Zr3Cu2Au2Pb2 in Amm2 / optB88-vdW (remark: doubtful: the cell and its end members may not have kept one structure) / Zr3Cu4Pb2–Zr3Au4Pb2 mixing energy (P-62m endmembers as reference): 3.301 meV per atom